diamond (carbon), nearest-neighbor $\mathrm{B_{C}}$–$\mathrm{Mg_{C}}$ pair, charge +1, spin 1, about C3v symmetry, nucleus: Mg with 1 B at 1.87 Å and 11 C at 1.92 to 2.57 Å, part of the defect, 1.92 Å from the atom with the most spin
functional: DFT-HSE06
remark: the isotropic part lacks core polarization
²⁵Mg principal hyperfine coupling constant of smallest magnitude: 17.7 MHz
principal value of A(²⁵Mg) with the second-largest magnitude: 17.7 MHz
magnesium-25 hyperfine interaction along the principal axis of strongest coupling: 25.3 MHz

MgO in Fm-3m, Li on Mg's site next to Li on Mg's site, charge 0, spin 1, about D2h symmetry, nucleus: Mg with 6 O at 2.04 to 2.12 Å, 2.1 Å from the atom with the most spin, mean of 4 alike
functional: DFT-HSE06
remark: HSE06, which gave the structure, may spread the hole too far; the isotropic part lacks core polarization
²⁵Mg principal hyperfine coupling constant of smallest magnitude: 1.48 MHz
principal value of A(²⁵Mg) with the second-largest magnitude: 2.39 MHz
magnesium-25 hyperfine interaction along the principal axis of strongest coupling: 2.41 MHz

α-alumina, nearest-neighbor $\mathrm{Mg_{Al}}$–$\mathrm{Y_{Al}}$ pair, charge +1, spin 1, about C1 symmetry, nucleus: Mg with 5 O at 1.88 to 2.41 Å, part of the defect, 2.51 Å from the atom with the most spin
functional: DFT-HSE06
remark: the isotropic part lacks core polarization
²⁵Mg principal hyperfine coupling constant of smallest magnitude: 2.05 MHz
principal value of A(²⁵Mg) with the second-largest magnitude: 2.32 MHz
magnesium-25 hyperfine interaction along the principal axis of strongest coupling: 2.37 MHz

HfO2 in Pca21, Mg on Hf's site next to Mg on Hf's site, charge -1, spin 1/2, about C1 symmetry, nucleus: Mg with 6 O at 2.05 to 2.30 Å, part of the defect, 3.19 Å from the atom with the most spin
functional: DFT-HSE06
remark: this charge is never the stable one; the electron may be partly the host's own; the isotropic part lacks core polarization
²⁵Mg principal hyperfine coupling constant of smallest magnitude: -0.45 MHz
principal value of A(²⁵Mg) with the second-largest magnitude: -0.47 MHz
magnesium-25 hyperfine interaction along the principal axis of strongest coupling: -2.05 MHz